r²SCAN predicts that intermetallic Cu₆Au₂Zn (No. 12) has a partial DOS of Cu 3d states at E_F per eV and Cu atom of 0.088, a partial DOS of Au 5d states at E_F per eV and Au atom of 0.075 and a partial DOS of Zn 3d states at E_F per eV and Zn atom of 0.005.